With r2SCAN, we obtain for Au₂InGa (space group C2/m, No. 12) an absorptive part of the interband relative permittivity at 3 eV of 4.5 and an absorptive part of the interband relative permittivity at 5 eV of 3.3.
Calculations on CaUO₃ (space group Pmma, No. 51) with r²SCAN+U yield a first-neighbor distance r(U–O) of 2.16 Å and a first-neighbor distance r(Ca–O) of 2.31 Å.
Calculations on MgUI₆ (space group P3̄1m, No. 162) with HSE06 yield a calculated E_g (direct) of 2.45 eV.
With r2SCAN, we obtain for TiCu7Al5 (space group Imm2) a formation energy of -0.26 eV/atom.
With r2SCAN, we obtain for Ca₂N₂F (space group C2/c, No. 15) a reflectance trough wavelength of 450 nm and a R_min at the reflectivity dip of 8 %.
Calculations on EuNiIO₆ (space group P312, No. 149) with r2SCAN yield a volume of 12.8 Å3/atom.
Calculations on CrPd₁₂Au₃ (space group P4/mmm, No. 123) with r2SCAN yield a magnetic moment of 0.00 Bohr magnetons per atom.
Calculations on SrUBr₆ (space group C2/c, No. 15) with r²SCAN+rVV10 yield a valence band edge splitting ΔE_v between spin channels of 1.36 eV and an opposite-spin CBM relative to the overall CBM of 0.95 eV.
Calculations on LaGa₂Al₆ (space group P4/mmm, No. 123) with r2SCAN yield an unscreened plasma frequency of 5.96 eV, an rms electron group velocity at E_F of 7.59 ×10⁵ m/s, a ρλ of 11.4 ×10⁻¹⁶ Ω m², a lowest plasma frequency ω_p of 4.67 eV, a largest principal value of ω_p of 6.52 eV and an electrical resistivity times electron mean free path (ρ·λ) for transport along the best axis of 10.1 ×10⁻¹⁶ Ω m².
With r2SCAN, we obtain for Mg₅GaSn₄ (space group P4/mmm, No. 123) an ε′(633 nm) of -15 and an imaginary part of the dielectric function at 633 nm of 27.
With r2SCAN, we obtain for NiPt₃Ga (space group Cmcm, No. 63) an average Bader volume of Ni of 10.0 Å³, an average Bader volume of Pt of 16.8 Å³ and an average Bader volume of Ga of 10.0 Å³.
With r2SCAN, we obtain for Zr₁₃Co₂ (space group P1̄, No. 2) a first-neighbor distance r(Zr–Co) of 2.51 Å and a closest Zr–Zr contact distance of 2.99 Å.
Calculations on Na₃CmCl₆ (space group R3, No. 146) with r²SCAN+rVV10 yield a Cm local moment m_Cm of 6.67 μ_B.
Calculations on ZrPd₃ (space group P6₃/mmc, No. 194) with r2SCAN yield a second-order elastic constant C11 of 306 GPa, a second-order elastic constant C12 of 130 GPa, a second-order elastic constant C13 of 123 GPa, a second-order elastic constant C33 of 307 GPa and a second-order elastic constant C44 of 48.2 GPa.
With r2SCAN, we obtain for TiVInC (space group P3̄m1, No. 164) a Bader partial charge averaged over Ti sites of 1.47 e, a Bader partial charge averaged over V sites of 1.20 e, a Bader partial charge averaged over In sites of -0.67 e and a Bader partial charge averaged over C sites of -1.99 e.
With r²SCAN+SOC, we obtain for RbNaF₂ (space group P4/nmm, No. 129) a valence-band spin splitting Δ_v of 0.00 meV, a valence-band spin-splitting coefficient α of 0.00 eV Å, a spin-orbit-induced spin splitting in the conduction band of 0.00 meV and a linear spin-splitting coefficient of the conduction band of 0.00 eV Å.
With r2SCAN, we obtain for Ac₂Mn₂As₂O₃ (space group I4/mmm, No. 139) a magnetic moment of 0.89 Bohr magnetons per atom.
Calculations on SrLaBi2S6 (space group P21/c) with r²SCAN+rVV10 yield a distance to the convex hull of 0.0 meV/atom, a cohesive energy E_c of 4.36 eV/atom, a crystallographic density D_x of 5.60 g/cm3 and a formation energy with SOC of -1.329 eV/atom.
Calculations on Y₃MgNi₈ (space group R3m, No. 160) with r2SCAN yield an optical absorption per unit volume of a small spherical particle in water between 400 and 700 nm of 17 μm²/μm³ and an optical absorption per unit volume of a small spherical particle in water between 700 and 1350 nm of 4.4 μm²/μm³.
With r2SCAN, we obtain for Ca5P8 (space group C2/m) an electron m* (∥ b) of 0.37 m0, an electron effective mass at 6° from the normal to the bc plane of 0.42 m0 and an effective mass m_n* for electrons 6° away from the c axis of 2.9 m0.
With r²SCAN+U, we obtain for RaMn₂F₆ (space group P3̄1m, No. 162) a magnetic polarization J of 0.75 T.
Calculations on La₈Cu₂Zn (space group C2/m, No. 12) with r2SCAN yield a Bader partial charge averaged over La sites of 0.63 e, a Bader partial charge averaged over Cu sites of -1.69 e and a Bader partial charge averaged over Zn sites of -1.63 e.
Calculations on TlNbV₂O₈ (space group Pnma, No. 62) with r²SCAN+SOC yield a valence-band spin splitting Δ_v of 0.00 meV, a valence-band spin-splitting coefficient α of 0.00 eV Å, a spin-orbit-induced spin splitting in the conduction band of 0.00 meV and a linear spin-splitting coefficient of the conduction band of 0.00 eV Å.
With r2SCAN, we obtain for Zr₂VZn (space group P4/mmm, No. 123) an ε′(633 nm) of 4.3 and an imaginary part of the dielectric function at 633 nm of 20.